First-principles data

When a (110) film of TiVO4 (thickness ≈ 14 Å, indexed as {112} in the underlying tetragonal cell) is calculated with DFT-r2SCAN, the ionization potential is 5.4 eV. We ran DFT-PBEsol on N substituting for O (next to 2 Ge) in Ba2CuGe2O7 in P-421m (1 in 28) and found that its substitution energy is 4.4 eV. When CaLaPtSi in No. 6 is calculated with PET-OMAD-S (machine-learned potential), the formation energy from the elements is -0.9 eV atom⁻¹. When Hf5TaC4N2 in No. 164 is calculated with DFT-PBEsol, the density of states within about 0.4 eV of the Fermi energy is 0.195 states/eV per atom. We ran DFT-PBEsol on La6HfSc2 in Immm and found that its volume is 30 Å³ per atom. We ran DFT-r2SCAN on Hf substituting for Fe in FeGa3 in P42/mnm (1 in 8) and found that its cell parameter a is 6.257 angstrom, its cell parameter along the c axis is 6.703 angstrom, its ⟨d_NN⟩ (dopant site, 9-fold coordination) is 2.600 angstrom and its relative change in volume per atom is 5.583 %. When Fe3N2(001) surface in No. 62 (16.5 Å slab) is calculated with DFT-r2SCAN, the work function Φ is 4.5 eV. When LiTiSi2O6 pyroxene(001) surface (5.0 Å slab) is calculated with MACE-MPA-0+D3(BJ) (machine-learned potential), the surface energy γ is 1.7 J/m². When Ru2RhAl3(10-10) surface in No. 164 (14.6 Å slab) is calculated with PET-OMat-S (machine-learned potential), the surface energy γ is 2.5 J/m². We ran MS0 on a hafnium dopant on a tin site in Sr2SnO4 in No. 138 (1 of 4 replaced) (remark: doubtful: it includes the strain energy of another functional's geometry) and found that its substitution energy is -5.7 eV. We ran SevenNet-0 (machine-learned potential) on Sr2AlGaP4O16 in No. 12 and found that its volume is 13 Å³ per atom. We ran BLYP on hcp Ag(10-11) surface in No. 194 (6.6 Å slab) and found that its density of states within about 0.2 eV of the Fermi energy is 0.295 states/eV per atom. We ran HISS on Y5Ag(101) surface in No. 123 (13.6 Å slab) and found that its work function Φ is 3.0 eV. When Ge substituting for O (next to 1 Sn) in Ruddlesden-Popper Ba2SnO4 in I4/mmm (1 in 20) is calculated with DFT-r2SCAN, the substitution energy is 7.6 eV. When a zinc dopant on an indium site (6-fold site) in In3Bi3S8 in No. 166 (1 of 6 replaced) is calculated with DFT-r2SCAN, the cell parameter a is 8.057 angstrom, the cell parameter along the c axis is 19.59 angstrom, the ⟨d_NN⟩ (dopant site, 6-fold coordination) is 2.612 angstrom and the relative change in volume per atom is -2.298 %. We ran rVV10 on a sheet of MnSnSe4 in No. 12 (thickness of 2 layers) and found that its work function Φ is 5.7 eV.